According to transition-state theory on rev-vdW-DF2//r²SCAN+rVV10 (no better than guessing on published processes), the initial uptake of tricarbonyl(cycloheptatriene)molybdenum after the inhibitor acetic acid (100 Pa; a full layer wherever it stays) on bare TiN(100) vs. a-Al2O3, σ(OH) = 7.2 nm⁻² (10 Pa precursor partial pressure) (remark: this method missed its lab check on sticking probabilities; first steps on ideal surfaces, not a film's selectivity; one patch of a glass that a learned potential made; the slab has a lower form; this approach missed its lab check on selectivity; uptake on Al2O3 is rough; uptake on TiN(100) may be too low) has a log₁₀(r(TiN(100))/r(Al2O3)), T = 150 °C of -31.6, a log₁₀(r(TiN(100))/r(Al2O3)), T = 250 °C of -26.1 and a log₁₀(r(TiN(100))/r(Al2O3)), T = 350 °C of -22.3.